Computed values

TiReSi in P-62m, No. 189 (crystal structure from r2SCAN) was studied in PBEsol + Boltzmann transport with a constant mean free path (remark: the same calculation in r2SCAN missed its lab check; so anisotropic that a polycrystal's value can lie far from the mean), where its 295 K Hall concentration (unsigned, from the mean Hall coefficient) equals 0.349 ×10²² cm⁻³ and its μ_Hall/ℓ (T = 295 K, MFP ℓ in nm) equals 5.00 cm²/Vs.
Within harmonic transition-state theory on r²SCAN+rVV10//rev-vdW-DF2, the reaction Ta(NH3)Cl2* → TaCl2* + NH3* on N-terminated ε-TaN(10-11) (remark: the same calculation in rev-vdW-DF2 missed its lab check on barriers; the barrier may be too low, as DFT didn't follow the whole path) is found to have a log10 of the forward rate coefficient in s⁻¹ at 200 °C of 8.1, a log10 of the forward rate coefficient in s⁻¹ at 300 °C of 8.8, a log10 of the forward rate coefficient in s⁻¹ at 400 °C of 9.4 and a 300 °C reverse rate constant per site at unit coverages, log10(k/s⁻¹) of 4.0.
A surface O atom (bonded to 2 Al, and to Si of the adsorbate; 0.2 Å above the adsorbate-free surface's top heavy atom) beside intact adsorbed trisilylamine on bare α-Al2O3(0001) (coverage 0.73 per nm²) was studied in HSE06 ΔSCF on r²SCAN+rVV10 geometries (remark: its lab check passed, but had no case like this; at best metastable, as a reacted form is lower), where its E_B(O 1s) (adsorbate-free surface E_vac = 0, calibrated to one experimental line) equals 537.00 eV and its O 1s BE shift from the substrate signal equals 1.76 eV.
Si(110), with one H on each top Si atom, after replacing 4.8 H per nm² by F (1.25 nm² cell) was studied in r²SCAN+rVV10 (remark: from a provisional projection), where its mean F-Si ICOHP for added F bonded to 1 Si equals -7.92 eV and its mean F-Si bond order (ICOBI) for added F bonded to 1 Si equals 0.65.
Within DD-r²SCAN, the Li_i–V_Si center in quartz (silica) in P3_221, No. 154 (lowest-energy configuration for each charge state) (remark: not checked against measurements) is found to have a relaxation volume (charge state -2, electron reservoir at the VBM) of 10.9 Å³ and a relaxation volume for q = -2, E_F at the CBM of -30.4 Å³.
a freestanding ZrO2 membrane with (001) faces and 6 cation layers, derived from the tetragonal P42/nmc polymorph (top and bottom surfaces each with 2 H2O added per 26 Å², Miller indices of the 3.6 × 3.6 × 5.2 Å cell) was studied in HSE06 on r²SCAN+rVV10 geometries (remark: the same calculation in r2SCAN+rVV10 missed its lab check; the film left that phase as it relaxed, and what it became depends on the search), where its adsorption energy per H2O relative to the bare film (negative if favorable) equals -1.233 eV.
Within LAK + Boltzmann transport with a constant mean free path, hexagonal palladium monotelluride (crystal structure from r2SCAN) (remark: the same calculation in r2SCAN missed its lab check; the mean Hall coefficient's sign depends on the scattering that is assumed) is found to have a weak-field ordinary Hall coefficient at 295 K with the magnetic field along the a axis of -0.686 ×10⁻¹⁰ m³/C, a low-field ordinary Hall coeff. (295 K, B ∥ c, n-type negative) of -3.67 ×10⁻¹⁰ m³/C and an ordinary R_H at 295 K (low-field limit, directional average, negative if electron-like) of -1.68 ×10⁻¹⁰ m³/C.
Within r²SCAN+rVV10, wurtzite Al0.67Sc0.33N in which Ca replaces 4.17% of the cations and O replaces 4.17% of the anions (stress-free, one Al30Sc16Ca2N46O2 SQS, homogeneous ferroelectric reversal along the path through the layered-hexagonal nonpolar reference) (remark: not checked against measurements) is found to have a ferroelectric switching barrier of 91.2 meV per formula unit, a reaction energy of polarization switching, E_final − E_initial, without dopant rearrangement of 5.0 meV per formula unit and a spontaneous polarization P_s (half the switched charge along c) of 101.1 μC cm⁻².
ScIr3Si7 in R-3c, No. 167 (crystal structure from r2SCAN) was studied in PBEsol (remark: its Fermi surface is small, so slight doping could change this greatly), where its ρλ along the a axis at constant λ equals 188 ×10⁻¹⁶ Ω m², its resistivity–mean free path product for transport along c, constant-λ approximation equals 284 ×10⁻¹⁶ Ω m² and its ρ_0λ from the directionally averaged conductivity in the constant-mean-free-path approximation equals 212 ×10⁻¹⁶ Ω m².
gaseous Mo(MeCp)(CO)2(NO)⁺ (doublet, cation of: dicarbonyl(methylcyclopentadienyl)(nitrosyl)molybdenum) was studied in ωB97X-D3(BJ), where its zero-point vibrational energy (ZPVE) equals 3.758 eV.
An O atom (bonded to 3 Ru of the surface; one of 2 alike) of reacted RuO4 (split into O2Ru (on Ru) and 2 × O (on Ru)) on bare Ru(0001) (coverage 0.99 per nm²) was studied in PBEsol ΔSCF on r²SCAN+rVV10 geometries (remark: not checked against measurements; other products may be lower), where its O 1s BE shift (after adding the work function of the surface without adsorbates, reference: O attached to Ru in RuO4 vapor) equals -3.69 eV.
the Zr + Cs system (two neutral atoms in free space) (lowest electronic state found, relative to the separated-atom limit) was studied in scalar-relativistic ωB97M-V (remark: not checked against measurements), where its V(r = 2.4 Å) equals 1.060 eV, its V(r = 2.6 Å) equals 0.240 eV, its V(r = 2.8 Å) equals -0.173 eV and its V(r = 3 Å) equals -0.419 eV.
Rh(111) with adsorbed SiH4 and no other surface species or termination layer (coverage 1.01 per nm², reacted: split into SiH (on Rh) and 3 × H (on Rh), 3 Si-H bonds opened) was studied in vdW-DF2 (remark: the same calculation in r2SCAN+rVV10 missed its lab check), where its reactive chemisorption energy, gas-phase reference (negative = exothermic) equals -1.84 eV.
An In atom (bonded to 5 O; to 6 O without the defect; 3.15 Å from the defect) at an O vacancy holding two H (charge +2; as one H on metal and a hydroxyl; the missing O was bonded to 2 In, 1 Ga and 1 Zn; nearest metals Ga at 1.9 Å, Zn at 2.4 Å, In at 2.7 Å, In at 3.0 Å and In at 3.7 Å) in a-InGaZnO (In:Ga:Zn = 3:2:1) was studied in HSE06 on r²SCAN geometries (remark: such values missed their lab check, which had only other elements; a learned potential made the glass), where its ¹¹⁵In nuclear quadrupole coupling constant (C_Q) equals 239 MHz.
An H atom (neighbours Ga at 1.58 Å (which has 3 O), In at 2.21 Å (4 O); nearest O at 2.72 and 2.76 Å) at an O vacancy holding one H (charge -1; as H on metal; the missing O was bonded to 2 In and 1 Ga; nearest metals Ga at 1.6 Å, In at 2.3 Å, Ga at 3.3 Å, In at 3.6 Å and In at 3.7 Å) in low-density amorphous InGaZnO4 (4.75 g/cm³) was studied in LAK on r²SCAN geometries (remark: such values missed their lab check, which had only other elements; a learned potential made the glass; metals trap two of the electrons, and in HSE06 such forms are almost never as stable as charge +1), where its quadrupolar coupling C_Q(²H) equals 0.088 MHz and its electric field gradient asymmetry parameter equals 0.07.
The reaction [C4H9S]* + Hf(MeCp)2Me2 → Me* + [C4H9S]Hf(MeCp)2Me (Hf(MeCp)2Me2 = dimethylbis(methylcyclopentadienyl)hafnium) at a full inhibitor layer of butanethiol (bound by BuSH + OH* → C4H9S* + H2O; 3.3 per nm²) on a-HfO2 with a surface OH coverage of 6.7 per nm² (slab cell with a surface area of 1.19 nm²) was studied in r²SCAN+rVV10 (remark: an unconfirmed saddle; one patch of a glass that a learned potential made), where its atoms-in-molecules (AIM) charge of the reacting S atom at the transition state equals -0.65 e and its atoms-in-molecules (AIM) charge of the reacting C atom at the transition state equals -0.54 e.
Within RPBE, W migration by the vacancy mechanism in Al in Fm-3m (path: the lowest for long-range travel, on Al's site, paired with a vacancy of Al) is found to have an E_mig of 2.43 eV.
Within optB88-vdW//rev-vdW-DF2, CH2CHCH2* on Co/Si-terminated CoSi(100) with Si* preadsorbed at 12.8 nm⁻² (lateral cell area: 1.17 nm²) (remark: the same calculation in rev-vdW-DF2 missed its lab check on clean surfaces; the surface itself rearranges) is found to have a reaction energy of formation from gaseous CH4 and gaseous H2 of 1.88 eV and a coverage-induced change in adsorption energy from the clean surface (positive if weaker) of 0.05 eV.
Within LAK on r²SCAN geometries, an O atom (bonded to 2 In and 2 Zn; 2.81 Å from the defect) at an O vacancy (charge 0; the missing O was bonded to 1 In and 3 Zn; nearest metals In at 1.7 Å, Zn at 1.7 Å, Zn at 1.7 Å, Zn at 2.6 Å and Zn at 3.3 Å) in In-Zn-O in the amorphous phase (In:Zn at. ratio 1:1) (remark: such values missed their lab check; a learned potential made the glass) is found to have a ¹⁷O NMR quadrupolar coupling parameter C_Q of 3.92 MHz.
Within scalar-relativistic MP2, the Mn + Pt system (two neutral atoms in free space) (spin-polarized (unrestricted), lowest state found) (remark: unlike r2SCAN's) is found to have an excess of α over β electrons at an interatomic distance of 1.1 Å of 1, an excess of α over β electrons at an interatomic distance of 1.4 Å of 1 and an excess of α over β electrons at an interatomic distance of 1.5 Å of 1.
Within optB88-vdW//rev-vdW-DF2, CN* → C* + N* on Mo(111) (remark: the same calculation in rev-vdW-DF2 missed its lab check) is found to have a forward activation barrier from the adsorbed reactant of 0.79 eV.
Within HSE06 on r²SCAN geometries, an O atom (bonded to 2 Ga and 1 Zn; 2.87 Å from the defect) at interstitial H (charge -1; as a hydroxyl; nearest metals Ga at 2.4 Å, Zn at 2.5 Å, Zn at 2.5 Å, Zn at 2.7 Å and Ga at 2.7 Å) in a-InGaZnO (In:Ga:Zn = 1:3:2) (remark: such values missed their lab check; a learned potential made the glass; metals trap two of the electrons, and in HSE06 such forms are almost never as stable as charge +1; includes a lasting rearrangement of the glass) is found to have a ¹⁷O NMR quadrupolar coupling parameter C_Q of 4.95 MHz.
Within HSE06-D3(BJ)//r²SCAN+rVV10, the reaction SiHCl3(g) → SiHCl2* + Cl* (dissociative adsorption; SiHCl2 goes to the Ge atom and Cl to the Si atom) at two bonded surface atoms (bare Si and bare Ge) on Si(110) surface with its remaining dangling bonds terminated by H (lateral cell area of 1.25 nm²) (remark: r2SCAN+rVV10 missed its lab check on barriers) is found to have a surface reaction barrier from the adsorbed reactant, E_act of 0.29 eV, an E_TS relative to separated reactants of -0.24 eV, an energy barrier of the reverse step of 2.09 eV and an overall reaction barrier, maximum energy rise from any state to a subsequent state of 0.29 eV.
lone Al atom on a substrate-free pristine 1T-PtS2 single layer was studied in HSE06+rVV10 on r²SCAN+rVV10 geometries (remark: the same calculation in r2SCAN+rVV10 missed its lab check), where its depth of the deepest binding site below the free-atom energy (positive if bound) equals 4.46 eV and its saddle-point energy for permeation relative to the free atom equals -1.59 eV.
Within PBEsol, TiO2:Al,P (rutile, 1 Al_Ti + 1 P_Ti in 8 f.u.) (configuration: lowest energy found, geometry: stress-free, space group: P1, axes: ideal rutile with a ≤ b, single domain, 0 K, fixed strain) (remark: the same calculation in r2SCAN+rVV10 missed its lab check; the cell is polar, so this may be a frozen ferroelectric's response; undoped rutile TiO2 comes out much too soft) is found to have a lowest eigenvalue of ε(0) of 28.6, a principal static dielectric constant ε_2 (ε_1 ≤ ε_2 ≤ ε_3) of 50.5 and a maximum static dielectric eigenvalue ε_max of 54.0.
Within LDA, perovskite BaTiO3 ((001) film at -1% biaxial strain, space group P4mm, pseudocubic axes a ≤ b) (remark: the same calculation in PBEsol on the r2SCAN+rVV10 structure missed its lab check; functionals give different space groups) is found to have an optical dielectric constant along the a axis of 6.54, a bb component of the electronic dielectric tensor of 6.54 and an ε_∞ along c of 5.91.
rutile-structured TiO2 with 4 scandium substituted for titanium and 2 missing oxygen atoms per 8 formula units (configuration: lowest energy found, geometry: stress-free, space group: P1, axes: ideal rutile with a ≤ b, single domain, 0 K, fixed strain) was studied in PBEsol (remark: the same calculation in r2SCAN+rVV10 missed its lab check; the rutile cell is probably only metastable; undoped rutile TiO2 comes out much too soft), where its avg. static dielectric constant κ equals 24.4, its static dielectric constant along a equals 27.2, its zero-frequency dielectric constant for E ∥ b equals 23.9 and its static permittivity parallel to the c axis equals 22.0.
The band of the antisymmetric deformation of SiH3 bonded to Ge (2 modes per cell) at the reacting site before the step SiH3* → SiH* + H2(g) (at two bonded surface atoms (Ge-SiH3 and Ge-H)) on Ge(110) with adsorbed H covering the rest of the surface (A_cell = 1.4 nm²) was studied in r²SCAN+rVV10, where its intensity-weighted average harmonic wavenumber equals 934 cm⁻¹ and its vibrational wavenumber in the harmonic approximation with hydrogen exchanged for deuterium equals 670 cm⁻¹.
one Na interstitial in carbon-doped oxide (SiCOH) with one in four bridges being CH2 (total charge +1, E_F halfway between the band edges, sample mean over cells with the metal at each cell's lowest-energy site) was studied in r2SCAN (remark: not checked against measurements; the glass is a bond-switching model), where its formation energy with μ_Na = E(bulk Na) equals -1.15 eV and its solution energy relative to a free sodium atom equals -2.23 eV.
Within r2SCAN, an In atom (bonded to 6 O; 3.60 Å from the defect) at an O vacancy holding one H (charge -1; as H on metal; the missing O was bonded to 4 In; nearest metals Ga at 1.6 Å, In at 2.2 Å, In at 2.3 Å, In at 2.6 Å and In at 3.7 Å) in In-Ga-O in the amorphous phase (In:Ga at. ratio 3:1) (remark: such values missed their lab check, which had only other elements; a learned potential made the glass; it may ionize in a larger cell; metals trap two of the electrons, and in HSE06 such forms are almost never as stable as charge +1) is found to have a ¹¹⁵In nuclear quadrupole coupling constant (C_Q) of 206 MHz and an electric field gradient asymmetry parameter of 0.47.
Within transition-state theory on r²SCAN+rVV10, one adsorbed O atom on an W(110) substrate (remark: this method missed its lab check on barriers) is found to have a surface-diffusion hop rate per path, lowest-barrier direction, 25 °C of 820 s⁻¹, a surface-diffusion hop rate per path, lowest-barrier direction, 100 °C of 82000 s⁻¹, a surface-diffusion hop rate per path, lowest-barrier direction, 250 °C of 1.6e+07 s⁻¹ and a surface-diffusion hop rate per path, lowest-barrier direction, 400 °C of 2.9e+08 s⁻¹.
[Zr(C2O4)(OH)2(H2O)3]⁰(aq) (pentagonal bipyramidal, singlet, ligand bound by 2 carboxyl O; ligand, in any protonation state: oxalate) was studied in ωB97M-V/SMD//B3LYP-D4 with no outer waters, where its minimum WBI of the Zr–O bonds to the ligand's carboxyl donor atoms equals 0.45, its highest WBI among the bonds from Zr to the ligand's carboxyl O atoms equals 0.47, its lowest Zr–hydroxide bond order (Wiberg) equals 0.82, its largest Wiberg index between zirconium and any coordinated OH⁻ equals 0.92, its lowest Zr–OH2 Wiberg bond index equals 0.30 and its greatest Zr–O_w Wiberg index among the water ligands equals 0.31.